DFT (r2SCAN) gives Rh2Ir3Cu (space group C2/c) an interband ε2 at 0.5 eV of 241, an interband ε2 at 0.75 eV of 151, an interband ε2 at 1 eV of 108, an interband ε2 at 1.25 eV of 79, an interband ε2 at 1.5 eV of 58 and an interband ε2 at 2 eV of 33.
DFT (r2SCAN) predicts that Ag5BS4 (space group Pmmn) has a ΔHf of -0.20 eV/atom.
DFT (r2SCAN) predicts that SrLaIn2 (space group Pmmm) has a volume-normalized absorption cross section of a small nanosphere in water (400–700 nm) of 23 μm²/μm³ and a volume-normalized absorption cross section of a small nanosphere in water (700–1350 nm) of 5.6 μm²/μm³.
DFT (r2SCAN) gives O3 Ru1 Sr1 (space group P6_3/mmc, no. 194) a ΔHf of -2.01 eV/atom.
DFT (r2SCAN) predicts that Sr2Ir3PtGe4 (space group P-4m2) has a ΔHf of -0.68 eV/atom.
r²SCAN+rVV10 gives Ac1 Pu2 Rb3 S6 (space group C2/m, no. 12) a depth of the other spin channel's band edge below the valence band maximum of 1.69 eV and an absolute difference between majority- and minority-spin CBM energies of 0.85 eV.
DFT (r2SCAN) gives C1 Hf1 N1 Ti1 (space group R3m, no. 160) a NN Ti–C separation of 2.17 Å, a NN Ti–N separation of 2.21 Å and a NN Hf–N separation of 2.25 Å.
r²SCAN+rVV10 gives Br8 Pb1 Tl6 (space group R-3, no. 148) an electron effective mass of 0.89 m_0.
DFT (r2SCAN) predicts that Ga4 Sc3 Y2 (space group P2_1/c, no. 14) has a (ρλ)_max (worst transport axis) of 55.4 ×10⁻¹⁶ Ω m².
DFT (r2SCAN) gives O2 Ru1 (space group Pbcn, no. 60) a (ρλ)_max (worst transport axis) of 307 ×10⁻¹⁶ Ω m².
r²SCAN+U gives F5 Fe1 Zn1 (space group P2_1/c, no. 14) a volume per atom of 12.5 Å³ per atom.
r²SCAN+rVV10 gives Bi4 Pd1 Pt1 (space group P4/mmm, no. 123) a computed energy gap of 0.00 eV.
DFT (r2SCAN) gives As1 Bi1 Co1 (space group P2_1/c, no. 14) an interband ε2 at 3 eV of 29 and an interband ε2 at 5 eV of 9.4.
DFT (r2SCAN) predicts that Ge3 Ir4 La2 Sb1 (space group P-4m2, no. 115) has a partial DOS of Sb 5p states at EF per eV and Sb atom of 0.18.
r²SCAN+rVV10 predicts that B4 Br4 P2 (space group P2_1/c, no. 14) has a mean B Bader volume of 7.5 Å3, a mean P Bader volume of 26.4 Å3 and a mean Br Bader volume of 39.5 Å3.
r²SCAN + SOC predicts that P1 S4 Sb1 (space group P2_1/m, no. 11) has a valence-band spin splitting Δv of 0.00 meV, a linear spin-splitting coefficient for holes of 0.00 eV Å, a spin splitting of the conduction band of 0.00 meV and a k-linear conduction-band spin-splitting coefficient of 0.00 eV Å.
hybrid DFT (HSE06) gives Li2 Se6 U1 V2 (space group C2/m, no. 12) a computed minimum direct energy gap of 1.52 eV.
r²SCAN + SOC predicts that Br1 Cl1 Fr2 (space group R-3m, no. 166) has a valence-band spin splitting Δv of 0.00 meV, a linear spin-splitting coefficient for holes of 0.00 eV Å, a spin splitting of the conduction band of 0.00 meV and a k-linear conduction-band spin-splitting coefficient of 0.00 eV Å.
r²SCAN+rVV10 shifted to the HSE06 gap gives Br5 Na4 Tl1 (space group Immm, no. 71) an a-axis refractive index at 589 nm of 1.85, a refractive index along the b axis at 589 nm of 1.93 and a refractive index along the c axis at 589 nm of 1.87.
r²SCAN+rVV10 predicts that Ag1 Ba1 Cl6 Mg1 (space group C2, no. 5) has an energy offset ΔE to the next same-spin valence band of 0.12 eV.
DFT (r2SCAN) gives Pd3 Sc4 Sn1 (space group R-3m, no. 166) a ⟨q_Bader⟩(Sc) of 1.55 e, a ⟨q_Bader⟩(Pd) of -1.66 e and a ⟨q_Bader⟩(Sn) of -1.21 e.
DFT (r2SCAN) predicts that Cu2 In3 La3 Rh1 (space group P-62m, no. 189) has a volume per atom of 23.5 Å³ per atom.
DFT (r2SCAN) gives Cr3 Mo2 V4 (space group P-3m1, no. 164) a volume per atom of 13.5 Å³ per atom.
DFT (r2SCAN) predicts that ZrNiRhIn (space group F-43m) has a ⟨q_Bader⟩(Zr) of 1.62 e, a ⟨q_Bader⟩(Ni) of -0.56 e, a ⟨q_Bader⟩(Rh) of -1.28 e and a ⟨q_Bader⟩(In) of 0.23 e.